crystal, space group, case, functional, computed VBM–CBM gap [eV]
Ta2SiS2, -, atomically thin sheet, MS2, 0.00
GdV2Ge2, I4/mmm, on the lattice of GdMn2Ge2, DFT-r2SCAN, 0.00